First-principles data

PBEsol run on ordered Mg0.25Hg0.75Te in No. 215 finished: mixing energy relative to MgTe and HgTe in the F-43m structure = 11.46 meV per atom